{"formula": "TiIr2Al", "sg": "P4/mmm", "case": "at the lattice parameters of TiCo2Al", "xc": "MACE-MPA-0 (machine-learned potential)", "G_H [GPa]": 151.8, "E_Hill [GPa]": 406.3, "single-crystal elastic constant C11 [GPa]": 674.7, "single-crystal elastic constant C12 [GPa]": 299.4, "single-crystal elastic constant C13 [GPa]": 356.4, "single-crystal elastic constant C33 [GPa]": 452.7}
{"formula": "AsFe2SbO6", "sg": "R3m", "xc": "LDA+U", "remark": "not the ground state", "magnetization M [μ_B/atom]": 1.00}